BeHg₃S₄ (space group P-43m) by PET-OMat-S (machine-learned potential) (remark: without LO-TO splitting) => highest zone-center phonon 457 cm-1
NaCdIrH₆ (space group F-43m), under 2.5 GPa by r²SCAN (remark: without LO-TO splitting) => highest zone-center phonon 2158 cm-1
KPdO₆Br (space group P312) by GGA-PBEsol (remark: without LO-TO splitting) => highest zone-center phonon 653 cm-1
ordered Sr₀.₅Ca₀.₅Al₂O₄ (space group F-43m) by rigid-ion Morse (force field) (remark: without LO-TO splitting) => highest zone-center phonon 1003 cm-1
MoPtAl₂ (space group P4/mmm), -3% equibiaxial strain in (001) by GGA-PBEsol (remark: without LO-TO splitting) => highest zone-center phonon 365 cm-1
BaMgAl (space group I4/mmm), +2% uniaxial strain parallel to [110] by GGA-PBEsol (remark: without LO-TO splitting) => highest zone-center phonon 291 cm-1
WMoPt2 (space group P4/mmm) by GGA-PBEsol (remark: without LO-TO splitting) => highest zone-center phonon 223 cm-1
KGeO₃ (space group P4mm) by SevenNet-0 (machine-learned potential) (remark: without LO-TO splitting) => highest zone-center phonon 677 cm-1
BaP₄ (space group P2₁/c) by PET-OMAD-S (machine-learned potential) (remark: doubtful: it relaxed to a cell whose proportions differ from the given one's by over 8%; without LO-TO splitting) => highest zone-center phonon 453 cm-1
MgIn₂SnAs₄ (space group I-42m), under 1 GPa by PBE0+SOC (remark: without LO-TO splitting) => highest zone-center phonon 298 cm-1
KSc2NbO6 (space group C2/m), on the lattice of KY2NbO6 by r²SCAN (remark: without LO-TO splitting) => highest zone-center phonon 767 cm-1
NiCuAl₂ (space group P4/mmm), at the lattice parameters of NiPtAl₂ by BEEF-vdW (remark: without LO-TO splitting) => highest zone-center phonon 302 cm-1
Mg₂HfO₄ (space group Fd-3m) by GGA-PBEsol (remark: without LO-TO splitting) => highest zone-center phonon 777 cm-1
Ti₄NiGaC₂ (space group P-6m2) by HSE (remark: without LO-TO splitting) => highest zone-center phonon 639 cm-1
Cs2MgPbSe4 (space group I-42m), on the lattice of Cs2MgPbTe4 by HSE (remark: without LO-TO splitting) => highest zone-center phonon 232 cm-1
CaZr2Ir2 (space group I4/mmm), -3% biaxial strain in the (001) plane by PET-OMAD-S (machine-learned potential) (remark: without LO-TO splitting) => highest zone-center phonon 253 cm-1
Al5As3O3 (space group Pmm2) by GGA-PBEsol (remark: without LO-TO splitting) => highest zone-center phonon 1054 cm-1
ScGaAlN₃ (space group I4mm), +1.5% equibiaxial strain in (110) by GGA-PBEsol (remark: without LO-TO splitting) => highest zone-center phonon 685 cm-1
Mo4AlGeC2 (space group P-6m2) by GGA-PBEsol (remark: without LO-TO splitting) => highest zone-center phonon 620 cm-1
Mo₂RhNi (space group I4/mmm) by GGA-PBEsol (remark: without LO-TO splitting) => highest zone-center phonon 229 cm-1
ordered Sc₀.₅Al₀.₅N (space group P-4m2), -1% equibiaxial strain in (001) by GGA-PBEsol (remark: without LO-TO splitting) => highest zone-center phonon 665 cm-1
ScCoFeGe₂ (space group I-4m2), -0.75% equibiaxial strain in (001) by MACE-MPA-0 (machine-learned potential) (remark: without LO-TO splitting) => highest zone-center phonon 269 cm-1
Zr4Nb3 (space group I4/mmm) by PET-OMat-S (machine-learned potential) (remark: without LO-TO splitting) => highest zone-center phonon 172 cm-1
Ti₂Ag (space group I4/mmm), -1.5% uniaxial strain parallel to [001] by SevenNet-l3i5 (machine-learned potential) (remark: without LO-TO splitting) => highest zone-center phonon 273 cm-1
Pb3Sn2SeTe4 (space group I4mm) by PET-OMAD-S (machine-learned potential) (remark: without LO-TO splitting) => highest zone-center phonon 114 cm-1
In₃Ga₂Tl₂P₇ (space group R3m) by GGA-PBEsol (remark: without LO-TO splitting) => highest zone-center phonon 354 cm-1
Pb3SnS4 (space group R-3m), +1.2% biaxial strain in the (0001) plane by GGA-PBEsol (remark: without LO-TO splitting) => highest zone-center phonon 230 cm-1
ScHgGaAl (space group Pmmm) by GGA-PBEsol (remark: without LO-TO splitting) => highest zone-center phonon 283 cm-1
ordered Ga₀.₇₅Al₀.₂₅P₀.₂₅As₀.₇₅ (space group R3m), -1.2% equibiaxial strain in (11-20) by r²SCAN (remark: without LO-TO splitting) => highest zone-center phonon 394 cm-1
Mg4RhAg (space group P4/mmm) by WC (remark: without LO-TO splitting) => highest zone-center phonon 346 cm-1
ZrNiCuAl (space group F-43m), -0.75% equibiaxial strain in (001) by HSE (remark: without LO-TO splitting) => highest zone-center phonon 282 cm-1
InTaSe₄ (space group P2/c), +2% [100] uniaxial strain, lateral dimensions fixed by GGA-PBEsol (remark: without LO-TO splitting) => highest zone-center phonon 219 cm-1